DFT results

Within transition-state theory on rev-vdW-DF2//r²SCAN+rVV10, the reaction Ta(NMe2)5 → Ta(NMe2)4* + NMe2* (Ta(NMe2)5 = pentakis(dimethylamido)tantalum) at a full inhibitor layer of aniline (bound by aniline → C6H6N* + ½ H2; 2.0 per nm²), less one molecule per cell, on bare W(110) (1.48 nm² cell, gas at 10 Pa) (remark: not checked against measurements; a lower path may exist; a product has no bond to the surface, and might desorb; with estimated vibrations) is found to have a log10 of the reverse rate constant in s⁻¹ (250 °C) of 3.3. Within r²SCAN, the (11-22) twin boundary in WC-type MoP (remark: not checked against measurements) is found to have a work of separation of 3.20 J/m². Within transition-state theory on CCSD(T)//PBE0-D3(BJ), the gas-phase reaction AlH3 + H2O → AlH2(OH) + H2 (remark: not checked against measurements; the reactants first form a complex; the barrier from the reactants' complex may be much higher) is found to have a log10 of the rate per molecule in s⁻¹ under 100 Pa of the co-reactant (200 °C) of 5.3, a log10 of the rate per molecule in s⁻¹ under 100 Pa of the co-reactant (300 °C) of 5.0 and a log10 of the rate per molecule in s⁻¹ under 100 Pa of the co-reactant (400 °C) of 4.8. Bis(2,4-dimethylpentadienyl)ruthenium adsorbed on a full inhibitor layer of acetylacetone (enol) (bound by Hacac + NH2* → C5H7O2* + NH3; 3.4 per nm²), less one molecule per cell, on amorphous Si3N4 with 4.3×10¹⁴ cm⁻² NH2 and 4.3×10¹⁴ cm⁻² NH (1.16 nm² cell, gas at 10 Pa) was studied in transition-state theory on rev-vdW-DF2//r²SCAN+rVV10 (remark: not checked against measurements; one patch of a glass that a learned potential made; the slab has a lower form; with estimated vibrations), where its log10 of the equilibrium fractional coverage by the intact molecule, ignoring reactions (250 °C) equals -8.2. Interstitial Ti in GaAl7N8 in Cm (an ordered alloy) was studied in DD-RSH-CAM, where its distance from the Ti atom to its nearest neighbour, N (charge +4) equals 1.78 Å, its distance from the Ti atom to its nearest neighbour, N (charge +3) equals 1.83 Å, its distance from the Ti atom to its nearest neighbour, N (charge +2) equals 2.02 Å, its distance from the Ti atom to its nearest neighbour, N (charge +1) equals 2.13 Å, its distance from the Ti atom to its nearest neighbour, N (charge 0) equals 2.24 Å and its distance from the Ti atom to its nearest neighbour, Ga (charge -2) equals 2.05 Å. The removal of one surface atom as SiF2(g) on initially clean Si(100)-p(2×2) with buckled dimers after adsorption of 6.8 HF molecules per nm² (1.18 nm² cell) was studied in rev-vdW-DF2//r²SCAN+rVV10 (remark: not checked against measurements; a rebuilt layer, which a real surface needn't reach; an upper bound), where its removal energy (at the easiest site found, with any ligands taken from the surface) equals 1.97 eV. the aqueous conversion of [FeF3(OH)(H2O)2]⁻ (distorted octahedral, sextet) to [FeF3(OH)(H2O)]⁻ (trigonal bipyramidal, sextet) (balanced by liquid water) was studied in r²SCAN-D4/SMD//B3LYP-D4 with no outer waters (remark: not checked against measurements), where its standard Gibbs energy change at 25 °C equals -7.4 kJ/mol. A free-standing 0.91 nm thick (010) film of TiSi in Pnma (5 atomic layers, 300 K, current along [100]) was studied in r²SCAN (remark: not checked against measurements; very sensitive to the Fermi level), where its ballistic conductance per width (Fermi level shifted by -0.2 eV) equals 3.48 G₀/nm, its ballistic conductance per width (Fermi level shifted by -0.1 eV) equals 2.87 G₀/nm, its ballistic conductance per width (Fermi level shifted by +0.1 eV) equals 3.00 G₀/nm and its ballistic conductance per width (Fermi level shifted by +0.2 eV) equals 4.38 G₀/nm. The reaction C3H9OSi* + H2O → C3H10OSi + OH* at a full inhibitor layer of (diethylamino)trimethylsilane (bound by SiMe3(NEt2) + H* → SiC3H9* + C4H11N; 2.5 per nm²) on amorphous HfO2 with 6.7 OH/nm² (1.19 nm² cell, gas at 10 Pa) was studied in transition-state theory on optB88-vdW//r²SCAN+rVV10 (remark: r2SCAN+rVV10 missed its lab check on layers' densities and losses; one patch of a glass that a learned potential made), where its Arrhenius activation energy of the reaction from the adsorbed state (250 °C) equals 0.77 eV, its log10 of the rate constant of the reaction from the adsorbed state in s⁻¹ (250 °C) equals 4.6, its log10 of the reverse rate constant in s⁻¹ (250 °C) equals 12.3 and its log10 of the reaction probability per collision (250 °C) equals -4.5. Within PBE0-D3(BJ)//ωB97X-D3(BJ), the electron-impact fragmentation of SiF(OH) gas into the positive ion SiF⁺ and the negative ion OH⁻ (remark: not checked against measurements) is found to have a thermochemical threshold energy at 0 K of 11.27 eV. Within RPBE ΔSCF on r²SCAN+rVV10 geometries, a surface Ti atom (bonded to 5 N, and to N of the adsorbate; 0.1 Å below the adsorbate-free surface's top heavy atom; one of 2 alike) beside the adsorbed product of the step Hf(NEtMe)4 → Hf(NEtMe)3* + NEtMe* on bare TiN (100) substrate (coverage 0.86 per nm²) (remark: its lab check passed, but had no case like this; its calibration, in a metal, may not carry over; the product may have lower forms) is found to have a core-level Ti 2p3/2 binding energy (from the Fermi level, calibrated to one measured line) of 454.64 eV. Within r²SCAN, Ge-doped GaAs (F-43m, 6.9×10²⁰ cm⁻³, 3.12% of As sites substituted) (periodic array of neutral dopants, at the undoped r2SCAN lattice, no spin-orbit coupling) (remark: the same calculation in HSE06 missed its lab check) is found to have a rise of the absorption edge (undoped host with as many holes in rigid bands) of 0.417 eV, an optical effective mass (undoped host with as many holes in rigid bands) of 0.409 m_e and a unscreened plasma energy (undoped host with as many holes in rigid bands) of 1.52 eV. Within r²SCAN, In2O3 (cubic, Ia-3) with a substitutional F content of 9.5×10²⁰/cm³ (2.08% of O lattice sites) (periodic array of neutral dopants, at the undoped r2SCAN lattice, no spin-orbit coupling) (remark: not checked against measurements) is found to have a band velocity relative to the undoped band's (corrected for the array's band folding, at the Fermi surface) of 0.99, a spectral weight kept by the unfolded band (at the Fermi surface) of 99 %, a share of the band on F (at the Fermi surface) of 0.5 % and a share of the band on the replaced atom before doping (at the Fermi surface) of 0.9 %. Within harmonic transition-state theory on r²SCAN+rVV10//rev-vdW-DF2, the reaction dmap* + N2H4* → Hdmap* + NH2NH* on Cu(111) (Hdmap: 1-dimethylamino-2-propanol, dmap: 1-dimethylamino-2-propoxide) (remark: the same calculation in rev-vdW-DF2 missed its lab check on barriers) is found to have a log10 of the forward rate constant in s⁻¹ (200 °C, per site at unit coverages) of 5.0, a log10 of the forward rate constant in s⁻¹ (300 °C, per site at unit coverages) of 6.3, a log10 of the forward rate constant in s⁻¹ (400 °C, per site at unit coverages) of 7.2 and a log10 of the backward rate constant in s⁻¹ (300 °C, per site at unit coverages) of 10.3. An In atom (bonded to 5 O; to 6 O without the defect; 2.62 Å from the defect) at an O vacancy (charge +2; the missing O was bonded to 2 In and 2 Zn; nearest metals Zn at 2.3 Å, In at 2.6 Å, Zn at 2.8 Å, In at 2.8 Å and Ga at 3.1 Å) in amorphous In-Ga-Zn oxide (In:Ga:Zn = 5:1:3) was studied in r²SCAN (remark: such values missed their lab check, which had only other elements; a learned potential made the glass; includes a lasting rearrangement of the glass), where its quadrupole coupling C_Q of ¹¹⁵In equals 205 MHz and its field-gradient asymmetry η equals 0.39. Within ωB97X-D3(BJ), the transition state of the gas-phase abstraction Ir(EtCp)(chd) + CH3 → Ir(cyclo[C(CH2CH2)CHCHCHCH])(chd) + CH4 (doublet path; chd: 1,3-cyclohexadiene) is found to have a magnitude of the imaginary frequency of 1855 cm-1, a total Hirshfeld charge on the first reactant's atoms of 0.03 e and a net spin population on the first reactant's atoms of 0.51.